Calculated properties

the reaction CH3C(O)2CHC(CH2)O* + O* → CH3C(O)2CHC(CH)O* + OH* on Rh(100) / rev-vdW-DF2 (remark: this method missed its lab check) / activation barrier from the separately adsorbed reactants 1.36 eV
gaseous Ru(allyl)Br, name: (allyl)bromoruthenium / binary-encounter-Bethe (BEB) theory on G0W0 levels//ωB97X-D3(BJ) (remark: not checked against measurements) / total electron-impact ionization cross section at 10 eV 0.518 Å² / total electron-impact ionization cross section at 12 eV 2.04 Å² / total electron-impact ionization cross section at 15 eV 4.73 Å² / total electron-impact ionization cross section at 20 eV 8.88 Å² / total electron-impact ionization cross section at 30 eV 14.4 Å² / total electron-impact ionization cross section at 50 eV 18.3 Å²
near-surface diffusion of N away from the bulk in Ni/Si-terminated NiSi(010), axis convention b < a < c, the least-bound N of an adlayer with θ(N) = 10.4 nm⁻² (6 per cell), other N atoms remaining on the surface, hop from the preferred site 2.15–4.3 Å deep to the preferred site 0–2.15 Å deep / RPBE on rescaled rev-vdW-DF2 geometries (remark: not checked against measurements; a whole plane shifted sideways, so it may depend on the slab's size; not the effective barrier, as the route passes a lower minimum that would trap the atom) / energy of the saddle point relative to the starting site (without zero-point energy) 0.86 eV
Al2MgO4 spinel, interstitial Ru atom / r²SCAN (remark: the guest may have taken a host atom's site) / Bader charge of the Ru atom (defect charge +4) 1.85 e
4H-SiC(0001), with one H on each top Si atom, after replacing 9.2 H per nm² by Cl, removal of one surface atom as CCl4(g), 0.98 nm² cell / r²SCAN+rVV10 (remark: not checked against measurements; a rebuilt layer, which a real surface needn't reach; an upper bound; on the hexagonally stacked one of this polytype's two terraces) / removal energy (at the easiest site found, with any ligands taken from the surface) 13.10 eV
deposition of iridium on Ir(111) by thermal ALD cycles of Ir(CF3COCHCOCF3)(CO)2/SiH(CH3)3, doses: 10 Pa for 2 s then 100 Pa for 10 s, with 5 s purges, hfac: hexafluoroacetylacetonate / a mean-field microkinetic model on optB88-vdW//rev-vdW-DF2 (worse than guessing on published processes) (remark: this model missed its lab check; the model has no sink for the precursor's carbon, so any that stays limits growth; no growth of Ir, with solid C favoured; that may be false, as this functional puts deposition too far uphill) / net Ir growth per cycle (400 °C) 0.00 atoms/nm²
HfZrO4 [Pc], Al on Hf's site next to F on O's site, polar orthorhombic phase, Hf and Zr in alternate (001) planes, charge +1, spin 1/2, on the O site with 2 Hf and 1 Zr at a mean 2.11 Å, about C1 symmetry, nucleus: Hf with 7 O at 2.01 to 2.46 Å, 2.46 Å from the atom with the most spin / HSE (remark: a lower, rearranged state exists; the isotropic part lacks core polarization) / principal ¹⁷⁷Hf hyperfine value (smallest in size) -7.79 MHz / principal ¹⁷⁷Hf hyperfine value (middle in size) -8.16 MHz / principal ¹⁷⁷Hf hyperfine value (largest in size) -9.84 MHz
NH3 surface species on a Ni2Al3(10-11) slab with aluminum termination / rev-vdW-DF2 / zero-point energy change on adsorption 0.1 eV / net Bader charge on the adsorbate -0.08 e / work function change on adsorption (one adsorbate per 1.21 nm²) -0.60 eV / highest harmonic wavenumber of the adsorbate 3408 cm-1
Cl-for-Co substitution at the B20 CoSi(001)‖Ti(0001) coincidence interface, interfacial solute density of one atom per 1.15 nm², 6:15 surface cells in coincidence at 0°, titanium layer strained by 3.4% and -0.5% / r²SCAN (remark: this method missed its lab check; an idealized interface, with no sites tried inside the Ti; the partner has distorted; r2SCAN probably overstates its magnetism; a lower, rearranged form isn't counted; the host has moments that may be an artifact; the interface was relaxed in a higher electronic state; the conductor would break within itself first) / Rice-Wang change in the work of separation per solute atom (negative if embrittling) (solute on the CoSi fracture surface) -1.85 eV / change in the work of separation per area (solute on the CoSi fracture surface) -0.26 J/m²
bare W(110), surface W atom (bonded to 10 W, and to 2 C of the adsorbate; 0.2 Å above the adsorbate-free surface's top heavy atom; one of 2 alike) beside intact adsorbed MgCp2, coverage 0.88 per nm² / r²SCAN ΔSCF on r²SCAN+rVV10 geometries (remark: its lab check passed, but had no case like this; partly dissociated, with a bond stretched by over 18%) / core-level W 4f7/2 binding energy (from the Fermi level, calibrated to one measured line) 31.32 eV / core-level W 4f7/2 binding-energy shift (relative to the substrate's own line) -0.07 eV / initial-state part of the W 4f7/2 shift (relative to the substrate's own line) 0.08 eV / final-state (screening) part of the W 4f7/2 shift (relative to the substrate's own line) -0.15 eV
isolated Zn adatom on Re(0001) at an A step (square microfacet) / RPBE (remark: the same calculation in r2SCAN+rVV10 missed its lab check on barriers) / hopping barrier on the upper terrace 0.095 eV / hopping barrier along the step's foot 0.414 eV / barrier for descending the step by a hop, from its upper edge 0.157 eV / Ehrlich-Schwoebel barrier by a hop (descent saddle less terrace saddle) 0.048 eV / barrier for descending the step by exchange, from its upper edge 0.866 eV / Ehrlich-Schwoebel barrier by exchange (descent saddle less terrace saddle) 0.757 eV
cristobalite-like GeSe2 [I-42d], interstitial Li atom, chemical potentials referenced to the elemental phases / HSE (remark: a lower state may be missing; not checked against measurements) / formation energy with Fermi level in mid gap -1.70 eV / most stable charge with Fermi level in mid gap 1 e / formation energy with Fermi level at valence band top (charge +1) -2.93 eV
Si0.5Ge0.5(100), each dimer Si-OH/Ge-H, with the orientation alternating between the two sides of the row, reaction O-H* + AlMe3 → O-AlMe2* + CH4 (first ligand exchange), 1.22 nm² surface cell / r²SCAN+rVV10 (remark: one random arrangement of the alloy) / length of the new Al-O bond in the product 1.71 Å
Lu-doped polar orthorhombic HfO2 (Pca2₁) with Lu on 6.25% of cation sites and charge-compensating vacancies on 1.56% of O sites, (111) thin film, in-plane biaxial strain +2%, one Hf30Lu2O63 quasirandom supercell, homogeneous ferroelectric switching along the Pbcm path in which O²⁻ penetrates the cation planes / HSE06 on r²SCAN+rVV10 geometries (remark: not checked against measurements) / switching barrier 205.4 meV per formula unit
RuTi [Pm-3m], O diffusing interstitially, P_H2O = P_H2 = 1 bar, hypothetical dilute solution with compound formation suppressed / PBEsol + harmonic transition-state theory on rescaled r²SCAN geometries and vibrations (remark: not checked against measurements) / log10 of the permeability in atoms/(m s) (100 °C) -16.0 / log10 of the permeability in atoms/(m s) (400 °C) 0.4 / log10 of the permeability in atoms/(m s) (800 °C) 8.2
SiO2 film on the Si(001) substrate, Si atom (bonded to 1 O at 1.69 Å and 3 Si at 2.35 to 2.36 Å; 1.8 Å from the defect's centre; 0.7 Å into the Si from the interface) at a regular Si-Si bond with added H (charge -1; 0.3 Å into the amorphous SiO2 from the interface) in a stack / HSE06 ΔSCF (remark: atoms' shifts narrowly missed their lab check; one small model of the interface; the passivant doesn't stay bonded at the defect; the frozen core made Si's shifts 12% too large in test molecules) / core-level Si 2p binding-energy shift (relative to the mean line inside the Si without the defect) 0.59 eV